## CuInW2O8 in No. 15
r2SCAN meta-GGA results
shear modulus: 52.8 GPa
Young's modulus: 140 GPa
Poisson ratio: 0.33
density: 8.06 g/cm³
hydrostatic bulk modulus: 132 GPa
universal anisotropy index: 0.49

## A-type yttrium oxide in No. 164
r2SCAN meta-GGA results
shear modulus: 52.1 GPa
Young's modulus: 140 GPa
Poisson ratio: 0.35
density: 5.54 g/cm³
hydrostatic bulk modulus: 147 GPa
universal anisotropy index: 5.5
measured: Y2O3 (Ia-3): shear modulus 65 GPa, Young's modulus 172 GPa (ceramic, 298 K), Poisson's ratio 0.298 (293 K), bulk modulus 145 GPa; Y2O3 (cubic, Ia-3): density 5.03 g/cm³ (theoretical density)

## BaPt4Al6 in No. 187
r2SCAN meta-GGA results
shear modulus: 56.9 GPa
Young's modulus: 150 GPa
Poisson ratio: 0.31
density: 9.28 g/cm³
hydrostatic bulk modulus: 134 GPa
universal anisotropy index: 0.02

## LaRu2GeSi in No. 107
r2SCAN meta-GGA results
shear modulus: 72.7 GPa
Young's modulus: 183 GPa
Poisson ratio: 0.26
density: 8.01 g/cm³
hydrostatic bulk modulus: 121 GPa
universal anisotropy index: 0.32

## Y6SbAs2Te3 in No. 12
r2SCAN+rVV10 results
shear modulus: 44.1 GPa
Young's modulus: 110 GPa
Poisson ratio: 0.24
density: 5.96 g/cm³
hydrostatic bulk modulus: 70.6 GPa
universal anisotropy index: 1.0

## La3Sn in No. 221
r2SCAN meta-GGA results
shear modulus: 24.8 GPa
Young's modulus: 61.9 GPa
Poisson ratio: 0.25
density: 6.92 g/cm³
hydrostatic bulk modulus: 41.0 GPa
universal anisotropy index: 0.39

## Mg2CuGa6 in No. 12
r2SCAN meta-GGA results
shear modulus: 12.8 GPa
Young's modulus: 36.1 GPa
Poisson ratio: 0.41
density: 5.64 g/cm³
hydrostatic bulk modulus: 69.4 GPa
universal anisotropy index: 4.8

## L12 ZrIr3 in Pm-3m
r2SCAN meta-GGA results
shear modulus: 166 GPa
Young's modulus: 417 GPa
Poisson ratio: 0.26
density: 17.9 g/cm³
hydrostatic bulk modulus: 290 GPa
universal anisotropy index: 0.52